Crystal  Case  Functional  Remark  Result
amorphous indium-gallium oxide (1:5 In:Ga)  Ga atom (bonded to 4 O; 3.59 Å from the defect) at an O vacancy holding one H (charge +1; as H on metal; the missing O was bonded to 1 In and 2 Ga; nearest metals Ga at 1.7 Å, In at 2.2 Å, Ga at 2.8 Å, Ga at 3.0 Å and Ga at 3.3 Å)  DFT (r2SCAN)  such values missed their lab check; a learned potential made the glass; includes a lasting rearrangement of the glass  ⁷¹Ga C_Q -9.6 MHz; quadrupolar asymmetry 0.82
amorphous gallium-zinc oxide (2:1 Ga:Zn)  Ga atom (bonded to 4 O; 3.18 Å from the defect) at interstitial H (charge -1; as H on metal; nearest metals Ga at 1.6 Å, Zn at 1.8 Å, Ga at 2.9 Å, Ga at 3.2 Å and Zn at 3.2 Å)  HSE06 on r2SCAN geometries  such values missed their lab check; a learned potential made the glass; usually not the lowest form at this charge  ⁷¹Ga C_Q 12.4 MHz
amorphous gallium-zinc oxide (5:1 Ga:Zn)  Ga atom (bonded to 4 O; to 5 O without the defect; 3.74 Å from the defect) at an O vacancy holding two H (charge +2; as one H on metal and a hydroxyl; the missing O was bonded to 3 Ga; nearest metals Ga at 1.6 Å, Ga at 2.6 Å, Ga at 3.0 Å, Ga at 3.3 Å and Ga at 3.3 Å)  LAK on r2SCAN geometries  such values missed their lab check; a learned potential made the glass; the sign means little, as η is near 1  ⁷¹Ga C_Q -12.9 MHz
Ga2O3 in the amorphous state  Ga atom (bonded to 4 O; to 5 O without the defect; 2.05 Å from the defect) at an O vacancy (charge +2; the missing O was bonded to 3 Ga; nearest metals Ga at 1.6 Å, Ga at 2.1 Å, Ga at 2.2 Å, Ga at 3.1 Å and Ga at 3.3 Å)  DFT (r2SCAN)  such values missed their lab check; a learned potential made the glass; includes a lasting rearrangement of the glass  ⁷¹Ga C_Q 32.7 MHz; quadrupolar asymmetry 0.30
amorphous In-Ga-Zn oxide (In:Ga:Zn = 2:3:1)  Ga atom (bonded to 4 O; 3.70 Å from the defect) at an O vacancy holding two H (charge 0; as two H on metals; the missing O was bonded to 1 In and 2 Ga; nearest metals Ga at 1.8 Å, In at 2.2 Å, Ga at 2.4 Å, Ga at 3.4 Å and Ga at 3.8 Å)  LAK on r2SCAN geometries  such values missed their lab check; a learned potential made the glass  ⁷¹Ga C_Q 16.0 MHz